formula  symmetry  case  functional  remark  result
P63/mmc WSe2(0001) on Pm-3m SrZrO3(100)  -  -  r2SCAN+rVV10 with HSE06 band edges  -  VBM of WSe$_2$ relative to SrZrO$_3$ 0.873 eV; CBM of WSe$_2$ relative to SrZrO$_3$ -2.56 eV
Nb$_5$Al  #12  -  r²SCAN  -  volume 17.7 Å³/atom
hexagonal Mg (10$\bar{1}$1)/cubic CdS (110) stack, coincidence cell 3  -  -  r2SCAN+rVV10  this method failed a lab check: work of separation  separation work 1.08 J/m^2
P6/mmm HfB2(10-11) on Fm-3m MgO(100)  -  -  r2SCAN+rVV10 with HSE06 band edges  this method failed a lab check: a barrier's change between two metals on one substrate  n-type SBH 2.94 eV; p-type SBH 3.75 eV
cubic HfN (100)/orthorhombic YScO$_3$ (001) stack  -  -  r2SCAN+rVV10  -  shortest interatomic distance across the interface 2.04 Å; interface dipole -0.302 eV
cubic KHgF$_3$ (110)/cubic La$_2$Hf$_2$O$_7$ (110) stack  -  -  r2SCAN+rVV10  -  separation work 1.37 J/m^2; shortest interatomic distance across the interface 2.02 Å; interface dipole 0.292 eV
P63/mmc Ti2AlN(0001) on Fm-3m PtIn2(111)  -  -  r2SCAN+rVV10  -  separation work 3.19 J/m^2; shortest interatomic distance across the interface 2.71 Å; contact potential difference V$_{CPD}$ 0.589 eV
cubic ThTe (100)/orthorhombic Cu$_3$AsS$_4$ (010) contact  -  -  r2SCAN+rVV10 with HSE06 band edges  this method failed a lab check: a barrier's change between two metals on one substrate  n-type SBH 0.459 eV; p-type SBH 0.511 eV
vanadium diarsenide  #12  (20$\bar{1}$) face  r²SCAN  -  surface formation energy 0.97 J/m^2
CdCl$_2$/BiITe bilayer  -  -  r2SCAN+rVV10  -  binding energy per unit area 9.43 meV Å⁻²; van der Waals gap 3.58 Å; interface dipole -0.0437 eV
tetragonal Sn (100)/hexagonal Mo$_2$GaC (10$\bar{1}$0) stack  -  -  r2SCAN+rVV10  -  separation work 1.43 J/m^2; shortest interatomic distance across the interface 2.44 Å; contact potential difference V$_{CPD}$ -0.0785 eV
Ni(001) on CaCO3(10−14) (calcite structure)  -  -  r2SCAN+rVV10 with HSE06 band edges  -  n-type SBH 3.46 eV
InAlP$_2$ (110)/Cd interface  -  -  r2SCAN with HSE06 band edges  this method failed a lab check: a barrier's change between two contacts on one III–V crystal; this method failed a lab check: a barrier's change between two nitrides or other such compounds on Si or Ge  n-type SBH 1.32 eV; p-type SBH 0.916 eV
R-3 ZnPtF6(01-12) on P42/mnm SnO2(100)  -  -  r2SCAN+rVV10 with HSE06 band edges  -  VBM of ZnPtF$_6$ relative to SnO$_2$ -0.309 eV; CBM of ZnPtF$_6$ relative to SnO$_2$ 1.11 eV
P63mc AlN(10-10) on Immm K2PtS2(011)  -  -  r2SCAN+rVV10  -  separation work 0.680 J/m^2; shortest interatomic distance across the interface 2.52 Å; interface dipole 2.08 eV
ordered AgIn$_{0.5}$Ga$_{0.5}$Te$_2$  #82  -  r²SCAN  -  bulk elastic modulus 44 GPa